Simulation summary

Mn4SrBaO8 (No. 162); HSE; maximum local spin moment 3.859 μB
Ag2HgSiS4 (Pmn21); LDA (remark: doubtful: it includes the strain energy of another functional's geometry); enthalpy of formation -0.4 eV per atom
AlMn5Ti6 (No. 71); SevenNet-0 (machine-learned potential); atomic volume 14 Å³/atom
Ti4CdSiC2 (P-6m2); r²SCAN; enthalpy of formation -0.8 eV per atom